DFT results

a free-standing (100) film of 12 cation layers cut from anatase (I41/amd) TiO2 (bare) was studied in r²SCAN on r²SCAN+rVV10 geometries (remark: not checked against measurements; these methods wrongly put other TiO2 phases below rutile), where its total energy minus that of the bulk rutile (P42/mnm) phase equals 105.5 meV per cation and its bulk energy of the corresponding polymorph with respect to rutile (P42/mnm) equals -42.5 meV per cation.